Calculated properties

r2SCAN+rVV10 run on hexagonal YZr2Te3 (space group P63/mmc) finished: formation energy from the elements = -1.19 eV atom⁻¹
LAK run on rhombohedral K4MgP2 (space group R-3m) finished: formation energy from the elements = -0.48 eV atom⁻¹
r2SCAN+rVV10 run on MnAuNbS4 (space group Cm) finished: formation energy from the elements = -0.64 eV atom⁻¹
r²SCAN run on orthorhombic Co3GaGe3 (space group F222) finished: formation energy from the elements = -0.04 eV atom⁻¹
r2SCAN+rVV10 run on Ge5Se4S (space group R-3m) finished: formation energy from the elements = -0.24 eV atom⁻¹
r2SCAN+rVV10 run on tetragonal InGaS (space group P4/nmm) finished: formation energy from the elements = -0.34 eV atom⁻¹
r²SCAN run on cubic HfFe3Co4 (space group Im-3m) finished: formation energy from the elements = -0.17 eV atom⁻¹
r²SCAN run on tetragonal WSi3 (space group I4/mmm) finished: formation energy from the elements = 0.07 eV atom⁻¹
r²SCAN run on Ca2Os2O7 (space group C2) finished: formation energy from the elements = -2.02 eV atom⁻¹
r²SCAN run on monoclinic Ga2ZrO3 (space group P21/m) finished: formation energy from the elements = -2.29 eV atom⁻¹
r²SCAN run on BaZrNbSe5 (space group P-1) finished: formation energy from the elements = -1.53 eV atom⁻¹
r²SCAN run on hexagonal MgHfZn2 (space group P63/mmc) finished: formation energy from the elements = -0.09 eV atom⁻¹
r2SCAN+rVV10 run on monoclinic ScTaO3S (space group C2/m) finished: formation energy from the elements = -2.95 eV atom⁻¹
r2SCAN+U run on Mo2O(PO4) (space group I41/amd) finished: formation energy from the elements = -1.98 eV atom⁻¹
r2SCAN+U run on monoclinic TlNiInI6 (space group C2/c) finished: formation energy from the elements = -0.51 eV atom⁻¹
r²SCAN run on monoclinic GaNbO2 (space group Pm) finished: formation energy from the elements = -2.04 eV atom⁻¹